DFT results

## amorphous InGaZnO4, O atom (neighbours Ga at 1.88 Å (which has 4 O), Zn at 2.06 Å (6 O), Ga at 2.15 Å (5 O), In at 2.18 Å (5 O)), defect-free, quenched sample 7, 1 eV broadening, energy scale calibrated to ZnO's measured peak
r²SCAN with a full core hole results
remark: such values missed their lab check; a learned potential made the glass
rising-edge energy at 0.25 Mb in the O K-edge absorption spectrum: 531.99 eV
centroid energy of the O K-edge absorption spectrum between 528 and 548 eV: 538.72 eV
O K-edge XANES peak energy (peak 1 of 3): 533.7 eV
energy of the 2nd of 3 peaks in the O K-edge XANES: 537.1 eV
O K-edge photoabsorption peak location (no. 3 of 3): 539.4 eV

## silanol-terminated SiO2(101) in the α-cristobalite structure, α_OH = 4.9 OH/nm² (single silanols only), reaction O-GaMe2* + NH3 → O-GaMe(NH2)* + CH4 (co-reactant's ligand exchange; following O-H* + GaMe3 → O-GaMe2* + CH4; the grafted Ga is bonded to one O and one OH of the surface), 1.63 nm² simulation cell
transition-state theory on ωB97M-V//r²SCAN+rVV10 with a CCSD(T) cluster correction results
remark: r2SCAN+rVV10 missed its lab check on barriers
log₁₀ of the rate of crossing the barrier from the gas, per free site, in s⁻¹, at p = 1 Torr and T = 300 °C: -2.9
log₁₀ of the rate of crossing the barrier from the gas, per free site, in s⁻¹, at p = 1 Torr and T = 400 °C: -2.2
log10 of the rate constant in s⁻¹ from the adsorbed state at 100 °C: -7.9
log10 of the rate constant in s⁻¹ from the adsorbed state at 200 °C: -3.9
log10 of the rate constant in s⁻¹ from the adsorbed state at 300 °C: -1.2
log10 of the rate constant in s⁻¹ from the adsorbed state at 400 °C: 0.6